{"compound": "La2Ga2Al", "space_group": "C2/m", "method": "r2SCAN", "C11 [GPa]": 80.6, "C12 [GPa]": 53.8, "C13 [GPa]": 23.1, "C22 [GPa]": 101, "C23 [GPa]": 35.2, "C33 [GPa]": 122}
{"compound": "Rb4Ag3Cl10", "space_group": "I4/mmm, tetragonal", "method": "r2SCAN+rVV10", "C11 [GPa]": 58.2, "C12 [GPa]": 21.3, "C13 [GPa]": 21.4, "C33 [GPa]": 56.5, "C44 [GPa]": 7.6, "C66 [GPa]": 11.8}